Calculated properties

- (CH3)2NNH2* → N(CH3)2* + NH2* step on acac-precovered Ir(111) (3.1 acac nm⁻²), 1.61 nm² cell, acac: acetylacetonate: harmonic transition-state theory on rev-vdW-DF2 (remark: this method missed its lab check on clean surfaces' barriers; the layer has a lower arrangement that the search missed; the layer rearranges into a higher form than its reference, and a lower one may exist; the search may have missed a lower arrangement of the layer; may be too fast, as any rise to the separated fragments isn't counted) log10 of the forward rate coefficient in s⁻¹ at 200 °C 8.2, log10 of the forward rate coefficient in s⁻¹ at 300 °C 8.5, log10 of the forward rate coefficient in s⁻¹ at 400 °C 8.8
- bare GaN(10$\bar{1}$0) surface, surface Ga atom (bonded to 3 N, and to I of the adsorbate; 0.2 Å below the adsorbate-free surface's top heavy atom; one of 2 alike) beside intact adsorbed SiH2I2, adsorbed at a surface density of 1.01 × 10¹⁴ per cm²: HSE06 ΔSCF on r²SCAN+rVV10 geometries (remark: its lab check passed, but had no case like this; its calibration, in a metal, may not carry over; at best metastable, as a reacted form is lower) Ga 2p3/2 BE (vs. E$_{vac}$ of the adsorbate-free surface, one-point calibration to experiment) 1122.12 eV
- gas-phase dissociative ionization e⁻ + GaBr3(SMe2) → GaBr3⁺ + Me2S + 2 e⁻: CCSD(T)//ωB97X-D3(BJ) (remark: not checked against measurements) thermodynamic threshold (T = 0 K) 11.58 eV
- Ga-Zn-O in the amorphous phase (Ga:Zn at. ratio 5:1), O atom (bonded to 3 Ga at 1.85 to 1.89 Å) (the lower in coupling of 2 such), quenched sample no. 7, free of defects: r²SCAN (remark: such values missed their lab check; a learned potential made the glass) ¹⁷O quadrupole coupling constant (C_Q) 5.00 MHz, electric field gradient asymmetry parameter 0.05
- reaction Ru(dmpd)2(g) + CH3OH(g) → Ru(s) + 2 Hdmpd(g) + HCHO(g), Hdmpd: 2,4-dimethyl-1,3-pentadiene, dmpd: 2,4-dimethylpentadienyl: rev-vdW-DF2 (remark: this method missed its lab check, putting depositions too far uphill) E$_{elec}$(products) − E$_{elec}$(reactants) -0.06 eV, Gibbs free energy of reaction at 200 °C and 1 bar partial pressure of each gas -1.33 eV, Gibbs free energy of reaction at 300 °C and 1 bar partial pressure of each gas -1.57 eV, Gibbs free energy of reaction at 400 °C and 1 bar partial pressure of each gas -1.81 eV
- rock-salt magnesia, Nb substitutional on Mg, charge +3, atom: Mg with 6 O at 2.02 to 2.19 Å, 3.1 Å from the defect: r²SCAN ground-state partial charge on magnesium from Bader analysis 1.67 e, Mg Bader charge variation ΔQ with respect to the perfect lattice 0.00 e
- bimolecular gas-phase exchange IrF$_6$ + GeH$_4$ → IrHF$_5$ + GeH$_3$F: CCSD(T)//ωB97X-D3(BJ) (remark: not checked against measurements; strong spin-orbit coupling is left out) enthalpy change of the reaction at 298 K -71.4 kJ/mol
- HfO2 (space group Pca21), W on Hf's site, charge -3, spin 1/2, about C1 symmetry, nucleus: O with 3 Hf at 2.03 to 2.15 Å, 3.11 Å from the atom with the most spin: r²SCAN on HSE06 geometries (remark: the electron may be partly the host's own) electric quadrupole interaction constant eQV_zz/h of O-17 1.81 MHz, spin density integrated over the atom's Voronoi cell 0.032 electrons
- gas-phase dissociative electron attachment e⁻ + GaF3(NHMe2) → GaF2(NHMe2) + F⁻: CCSD(T)//ωB97X-D3(BJ) (remark: not checked against measurements) thermodynamic threshold (T = 0 K) 2.48 eV
- gas-phase dissociative electron attachment e⁻ + V(vinyl)4 → V(vinyl)3 + C2H3⁻: PBE0-D3(BJ)//ωB97X-D3(BJ) (remark: not checked against measurements) thermodynamic threshold (T = 0 K) 1.64 eV
- reaction Ni(iPr-amd)2* → Ni(CH3CH(CH3)NC(CH2)NCH(CH3)CH3)(iPr-amd)* + H* on Ni/Si-terminated NiSi(111) precovered with 1.3 N(CH3)2 per nm², 1.54 nm² cell, iPr-amd: N,N'-diisopropylacetamidinate: rev-vdW-DF2 (remark: this method missed its lab check on clean surfaces' barriers) E$_{TS}$ relative to the gas-phase reactant -1.79 eV, ΔE$_a$,app (covered − clean), with gas-phase reference states 0.62 eV
- sapphire (aluminum oxide), Ca substitutional on Al paired with a Ge substitutional on Al, charge +1, spin 1/2, about C1 symmetry, nucleus: Al with 6 O at 1.80 to 2.01 Å, 1.99 Å from the atom with the most spin: DD-PBE0 on HSE06 geometries (remark: the sign means little, as η is near 1) quadrupole coupling constant C$_Q$(²⁷Al) -4.02 MHz
- wurtzite aluminum nitride (space group P6$_3$mc), Si substitutional on Al paired with an Al vacancy, charge 0, spin 1, about C1 symmetry, nucleus: N with 3 Al at 1.87 to 1.89 Å, with the most spin: HSE06 ¹⁴N A-tensor eigenvalue of smallest magnitude -3.50 MHz, intermediate-magnitude principal value of the ¹⁴N hyperfine tensor -3.70 MHz, principal ¹⁴N hyperfine coupling constant of largest magnitude 51.2 MHz, core-polarization correction to the ¹⁴N Fermi-contact hyperfine coupling -18.1 MHz
- cubic aluminum (space group Fm$\bar{3}$m), F atom adsorption on the (111) surface, unreconstructed vicinal (332), close-packed B-type steps (triangular microfacet), terrace width 13.1 Å, one F per 8.5 Å of step length, F at a step site bound to 1 step-edge Al: r²SCAN+rVV10 on rescaled PBEsol geometries (remark: not checked against measurements) relative energy ΔE with respect to the most favorable terrace site -0.41 eV
- a-InGaZnO (In:Ga:Zn = 5:1:6), O atom (bonded to 3 In and 1 Zn; 2.83 Å from the defect) at interstitial H (charge +1; as a hydroxyl; nearest metals Zn at 2.4 Å, In at 2.5 Å, In at 2.6 Å, In at 2.7 Å and In at 3.0 Å): HSE06 on r²SCAN geometries (remark: such values missed their lab check; a learned potential made the glass; the structure isn't a minimum in HSE06) ¹⁷O quadrupole coupling constant (C_Q) -1.98 MHz
- amorphous In$_2$O$_3$, O atom (bonded to 4 In; 3.77 Å from the defect) at interstitial H (charge +1; as a hydroxyl; nearest metals In at 2.4 Å, In at 2.4 Å, In at 2.5 Å, In at 2.7 Å and In at 3.5 Å): r²SCAN (remark: not checked against measurements; a learned potential made the glass; the structure isn't a minimum in HSE06; without the cell's charged background, about 0.2 eV higher per unit of positive charge; with the core hole its sign may differ) initial-state O 1s binding energy relative to the average for oxygen in the defect-free film 0.21 eV, initial-state O 1s core-level binding energy shift relative to the same atom in the defect-free structure 0.03 eV